Within DFT (PBEsol), CuFeSr$_2$O$_6$ (space group No. 225) (under uniaxial strain of +1.2% in the [111] direction) is found to have an average DOS within approximately ±0.2 eV of the Fermi level of 0.435 states/eV per atom, a DOS spin polarization near E$_F$ of -37.11 %, a highest spin moment of any atom of 2.311 Bohr magnetons and a strain energy per atom of 0.970 meV/atom.

Zn$_2$SrGe$_2$ (space group No. 139) (under uniaxial strain of -2% in the [100] direction) was studied in r2SCAN meta-GGA, where its average DOS within approximately ±0.2 eV of the Fermi level equals 0.191 states/eV per atom, its strain energy per atom equals 2.649 meV/atom and its uniaxial stress (+ tensile, − compressive) equals -2.096 GPa.

WMo3S6Se2 (space group Cm) (+4.5% biaxial strain in the (100) plane, other dimensions held) was studied in PBE+D3(BJ), where its electron band mass equals 0.61 mₑ.

Within DFT (PBE), BaMgC2O6 (space group R-3c) (at 16 GPa) is found to have an electron band mass of 1.02 mₑ.

ScLaCaO$_4$ (space group No. 107) was studied in DFT (PBE), where its enthalpy of formation equals -3.23 eV per atom.

WTa (space group No. 65) (under uniaxial strain of -0.75% in the [001] direction) was studied in EAM (force field), where its volume equals 16.7 Å^3/atom.

ordered In$_{0.25}$Ga$_{0.25}$Al$_{0.5}$P (space group No. 156) (+1.5% (0001) biaxial strain) was studied in GFN1-xTB (tight binding), where its volume equals 23.3 Å^3/atom.

Within DFT (PBEsol), Sb3AsSe3 (space group R3m) (on the lattice of Tl3AsSe3) is found to have a calculated band gap E$_g$ of 0.26 eV.

A two-dimensional crystal of ZrSSe was studied in DFT (PBE), where its VBM depth below vacuum equals 5.91 eV.

InAlPAs (space group Pmm2) (-1.5% biaxial strain in the (001) plane) was studied in DFT (PBEsol), where its a-axis length equals 4.007 Å, its b-axis length equals 4.033 Å, its lattice constant c equals 5.865 Å, its calculated density equals 4.339 g/cm³, its mean NN distance equals 2.439 Å and its distance from phosphorus to the closest atom in its first coordination shell equals 2.388 Å.

Within PET-OMat-S (machine-learned potential), Na$_6$GeTe (space group No. 187) (remark: without LO-TO splitting) is found to have a highest-frequency Γ mode without LO–TO splitting of 184 1/cm.

Within DFT (PBE), Nb$_2$Ta$_2$CN$_3$ (space group No. 156) (+0.5% (0001) biaxial strain) is found to have a volume of 10.9 Å^3/atom.

B3 AlAs (under uniaxial strain of -0.75% in the [111] direction) was studied in RPBE (remark: doubtful: the result may have an error that comes from the set-up or the analysis), where its electron band mass equals 0.32 mₑ. In experiments on unstrained AlAs (F-43m), the electron mass is 0.34 m_e (300 K, density-of-states, per valley).

InGa3O6 (space group Cm) (+4.5% biaxial strain in the (001) plane) was studied in SevenNet-0 (machine-learned potential), where its strain energy per atom equals 37.66 meV/atom and its mean in-plane stress σ$_∥$ (positive = tensile) equals 10.74 GPa.

NbWN2Br2 (space group No. 8) was studied in PBE+D3(BJ), where its calculated density equals 7.873 g/cm³, its mean NN distance equals 2.235 Å, its a-axis length equals 11.54 Å, its b-axis length equals 3.148 Å, its lattice constant c equals 5.454 Å and its interaxial angle β in the conventional cell equals 98.50 deg.

Within r2SCAN meta-GGA, TiO$_2$ (space group No. 225) (same cell size and shape as HfO$_2$) is found to have a mean NN distance of 2.180 Å and a Ti-site bond length averaged over the 8 nearest neighbours of 2.180 Å.

CuLaOSe (space group No. 129) (+2% (110) biaxial strain) was studied in DFT (PBE) (remark: doubtful), where its mean in-plane stress σ$_∥$ (positive = tensile) equals 2.263 GPa.

Within DFT (PBE), PdCoSe2 (space group R-3m) (+1.2% biaxial strain in the (0001) plane) is found to have an a-axis length of 3.430 Å, a lattice constant c of 22.28 Å, a calculated density of 7.091 g/cm³, a mean NN distance of 2.380 Å, a distance from palladium to the closest atom in its first coordination shell of 2.415 Å and a longest Pd bond length in the first coordination shell of 2.415 Å.

WGe$_2$ (space group No. 139) was studied in PBE+SOC, where its average DOS within approximately ±0.2 eV of the Fermi level equals 0.300 states/eV per atom and its average v$_F$ equals 4.472 10⁵ m/s.

Within SevenNet-0 (machine-learned potential), Ag6InSn (space group P4/mmm) (+2% uniaxial strain along [001]) is found to have a volume of 19.4 Å^3/atom.

Within Vashishta (force field), α-quartz SiO2 (space group P3121) is found to have a Debye temperature from elastic constants of 455.4 K. In experiments on it, the Debye temperature is 570 K (quartz, 298 K, from elastic constants, from room-temperature elastic constants).

ordered CuIn$_{0.5}$Ga$_{0.5}$O$_2$ (space group No. 164) (at 3 gigapascals) was studied in DFT (PBE), where its electron band mass equals 0.44 mₑ.

cubic TiBaO$_3$ (space group No. 221) (+1.8% [001]/[110] shear strain) was studied in MS2, where its strain energy per atom equals 1.639 meV/atom and its σ$_{shear}$ equals 2.338 GPa.

Within DFT (PBEsol), ordered Co$_2$Ge$_{0.5}$Si$_{0.5}$ (space group No. 26) (nonmagnetic calculation) is found to have a volume of 10.7 Å^3/atom.